Task: estimate the rev-vdW-DF2 result for an ordered monolayer of the phosphonic acid C11H25O4P (R-PO(OH)2 → RPO3H* + ½ H2, R = 11-hydroxyundecyl) on pristine Pt(111) (5 molecules per nm², 1 per cell) (remark: not checked against measurements; includes a rearrangement of the surface).
Answer: grafting energy per molecule from the vapour onto the ungrafted surface (favourable when negative) -1.73 eV and grafting energy per unit area from the vapour onto the ungrafted surface (negative = favourable) -8.6 eV/nm²

Task: estimate the RPBE result for Si diffusion along the Σ13 (510)[001] symmetric tilt grain boundary in fcc Al (remark: the same calculation in r2SCAN missed its lab check; may depend on the cell's width).
Answer: silicon interstitial or interstitialcy migration barrier in the [001] direction 0.19 eV

Q: What does DD-r2SCAN + one-dimensional multiphonon theory with HSE06 coupling give for B on C's site next to Mg on Si's site in 4H-SiC in P63mc (on the quasi-cubic site of C and the quasi-cubic site of Si, net spin 0 μB at charge -1 and 1 μB at charge -2, in a metastable form at charge -1) (remark: other routes probably dominate; such values missed their lab check badly, and real capture can be far faster)?
A: The direct multiphonon electron capture cross-section at room temperature, charge state -1 is 7e-22 cm².

Q: What does PBEsol give for the band of the O-H stretch of hydrogen-bonded OH bonded to Si (4 modes per cell) at the reacting site before the step O-H* + Hf(NMe2)4 → O-Hf(NMe2)3* + HNMe2 on (0001) surface of β-Si3N4 bearing 6.0 OH and 6.0 NH per square nanometer (1.5 nm² cell)?
A: The average length of the bonds undergoing the stretching vibration is 0.995 Å.

Q: What does harmonic transition-state theory on RPBE//rev-vdW-DF2 give for the splitting of surface-bound SiH3CH3 into adsorbed SiH2CH3 and one hydrogen adatom on the silicon-terminated (111) face of CoSi2 precovered with 9.9 chlorine atoms per square nanometer (1.12 nm² cell) (remark: the surface itself rearranges; the layer has a lower arrangement that the search missed; the layer rearranges into a higher form than its reference, and a lower one may exist; may include a further rebuilding of the surface; the reactant is unbound in this method, so this means little)?
A: The log10 kf(200 °C) in s⁻¹ is -24.3, the log10 kf(300 °C) in s⁻¹ is -18.2 and the log10 kf(400 °C) in s⁻¹ is -13.9.

Task: estimate the PBEsol on r2SCAN geometries result for solute Mn atoms in nickel disilicide (NiSi2) in Fm-3m, cubic (rich limits set by the pure elements or spontaneous vacancies, ignoring other compounds) (remark: not checked against measurements).
Answer: Ni-rich equilibrium activation enthalpy of interstitial diffusion, with its most stable site as the zero of energy 4.35 eV and Si-rich equilibrium activation enthalpy of interstitial diffusion, with its most stable site as the zero of energy 5.67 eV

Task: estimate the DD-r2SCAN result for a substitutional N impurity at the O site complexed with a substitutional Zr impurity at the Si site in alpha-quartz silicon dioxide in P3_221, trigonal (in its lowest form at each charge) (remark: depends on the cell's size; not checked against measurements).
Answer: charge-state +2 relaxation volume, Fermi level pinned to the valence band edge 0.5 Å3 and relaxation volume in charge state +2 with the Fermi level at the conduction band minimum 41.8 Å3

Q: What does HSE06 on r2SCAN geometries give for a Ga atom (with a share of the trapped electrons; neighbours O at 1.85, 1.92 and 1.92 Å; nearest metal In at 2.57 Å; 5.11 Å from the defect) at an O vacancy holding one H (charge -1; as H on metal; the missing O was bonded to 1 In and 3 Ga; nearest metals Ga at 1.4 Å, Ga at 2.0 Å, Ga at 2.3 Å, In at 3.1 Å and Ga at 3.3 Å) in amorphous indium gallium oxide with an atomic In:Ga ratio of 1:2 (remark: such values missed their lab check; a learned potential made the glass; metals trap two of the electrons, and in HSE06 such forms are almost never as stable as charge +1)?
A: The ⁷¹Ga quadrupolar coupling constant C_Q is -24.2 MHz and the electric field gradient asymmetry parameter is 0.11.

Q: What does LAK on r2SCAN geometries give for an O atom (neighbours In at 2.06 Å (which has 6 O), Zn at 2.12 Å (5 O), Zn at 2.17 Å (5 O), In at 2.19 Å (4 O); H at 2.17 Å; 2.17 Å from the defect) at an O vacancy with one H 2.3 Å away (charge -1; as H on metal; the missing O was bonded to 3 In and 1 Ga; the metals nearest to the vacant site are Ga at 1.8 Å, In at 2.1 Å, In at 2.3 Å, In at 2.7 Å and Zn at 3.0 Å) in amorphous indium gallium zinc oxide with an atomic ratio of In:Ga:Zn = 3:1:2 (remark: such values missed their lab check; a learned potential made the glass; the structure isn't a minimum in HSE06; it may ionize in a larger cell; metals trap two of the electrons, and in HSE06 such forms are almost never as stable as charge +1; the sign means little, as η is near 1)?
A: The C_Q (e²qQ/h) of ¹⁷O is 2.85 MHz and the electric field gradient asymmetry parameter is 0.95.

Q: What does r2SCAN on r2SCAN+rVV10 geometries give for a surface O atom (bonded to 2 H and Zn; donating an H bond to O; 0.6 Å above the adsorbate-free surface's top heavy atom) beside reacted trisilylamine (split into H8NSi3 (on O and Zn) and H (on Zn)) on hydroxylated (0001) slab of wurtzite ZnO (bridging OH: 5.6 nm⁻²) (coverage 0.92 per nm²) (remark: the slab has an unscreened polarization field; other products may be lower)?
A: The atoms-in-molecules (AIM) charge on O in the ground state is -1.31 e and the q_Bader(O) with the core hole (hole charge included) is -0.83 e.

Q: What does DD-r2SCAN give for a substitutional Co impurity at the In site in bixbyite indium(III) oxide (on the In site with 6 O neighbours at a mean 2.18 Å, net spin 4 μB at charge 0 and 3 μB at charge -1)?
A: The generalised configuration coordinate offset ΔQ between the 0 and -1 charge states is 1.61 amu^½ Å and the largest single-atom relaxation between charge states 0 and -1 is 0.17 Å.

Q: What does r2SCAN on HSE06 geometries give for Mg on a lattice site complexed with O on a lattice site in carbon (C) in Fd-3m, cubic (charge +2, spin 1, about C3v symmetry, nucleus: C with 4 C at 1.53 to 1.54 Å, 3.71 Å from the atom with the most spin, mean of 6 alike) (remark: in a test radical the isotropic part was over 25% off the all-electron value)?
A: The isotropic ¹³C hyperfine coupling constant is 2.72 MHz and the axial component b of the carbon-13 hyperfine tensor (A∥ = a + 2b) is 0.93 MHz.